Computed values

[r2SCAN meta-GGA] Ni segregated at the Σ5 (310)[001] symmetric tilt grain boundary in bcc Mo, most stable site, one solute atom per 0.78 nm²: d_min(Ni-Mo) at the Ni solute = 2.51 Å, Bader charge of the nickel solute = -0.58 e, V_Vor(Ni solute) = 15.5 Å^3